Computed values

GeTeS glass (atomic ratio Ge:Te:S = 29:31:40); r²SCAN with HSE06's shift (remark: a learned potential made the glass); refractive index at 1550 nm 2.741
Hf₂₀.₇Zr₁₂.₇O₆₆.₇ glass; r²SCAN with HSE06's shift (remark: a learned potential made the glass); computed Tauc gap 5.20 eV; refractive index at 633 nm 2.118
GeSbTeS glass (atomic ratio Ge:Sb:Te:S = 11:14:50:25); r²SCAN+rVV10 (remark: a learned potential made the glass); density 4.921 g/cm³; Young's modulus 19.3 GPa; mean coordination 2.47; mean bond length 2.619 Å; formation energy -0.0496 eV/atom
amorphous Sb13Ge7S80; a learned potential; density 2.778 g/cm³; number density 35.93 atoms/nm³
germania glass; r²SCAN (remark: a learned potential made the glass); static dielectric constant 5.43
amorphous Ti68Hf20Te12 oxide; r²SCAN with HSE06's shift (remark: a learned potential made the glass); computed Tauc gap 3.86 eV; refractive index at 633 nm 2.320
In₂₈.₆Zn₈.₂Sn₄.₁O₅₉.₂ glass; r²SCAN (remark: a learned potential made the glass); static dielectric constant 13.9
GeAsTeSe glass (atomic ratio Ge:As:Te:Se = 11:22:25:42); r²SCAN+rVV10 (remark: a learned potential made the glass); density 4.739 g/cm³; Young's modulus 16.0 GPa; mean coordination 2.45; mean bond length 2.496 Å; formation energy -0.0383 eV/atom
amorphous Ge50Se50; r²SCAN with HSE06's shift (remark: a learned potential made the glass); refractive index at 1550 nm 3.553
amorphous Y37Al35Si28 oxynitride with 10% N; r²SCAN with HSE06's shift (remark: a learned potential made the glass); computed Tauc gap 5.54 eV; refractive index at 633 nm 1.794
Al₁₁.₇Sn₁₁.₃In₉.₁Ga₅.₇O₆₂.₃ glass; r²SCAN (remark: a learned potential made the glass); static dielectric constant 13.6
Al₁₈.₆Si₁₇.₉O₆₃.₆ glass; r²SCAN (remark: a learned potential made the glass); formation energy -3.004 eV/atom
Zr₃₁.₄La₂.₄O₆₆.₃ glass; r²SCAN+rVV10 (remark: a learned potential made the glass); density 5.569 g/cm³; Young's modulus 140 GPa; mean coordination of the cations 6.61; mean bond length 2.166 Å; formation energy -3.68 eV/atom
Al₂₄.₅Hf₁₁.₆Sr₈.₅O₂₉.₄N₂₆ glass; r²SCAN with HSE06's shift (remark: a learned potential made the glass); computed Tauc gap 3.74 eV; refractive index at 633 nm 2.046
GeTeSe glass (atomic ratio Ge:Te:Se = 46:41:13); r²SCAN with HSE06's shift (remark: a learned potential made the glass); refractive index at 1550 nm 4.356
amorphous In75Si19Sn6 oxide; r²SCAN+rVV10 (remark: a learned potential made the glass); density 6.155 g/cm³; Young's modulus 106 GPa; mean coordination of the cations 5.38; mean bond length 2.083 Å; formation energy -2.03 eV/atom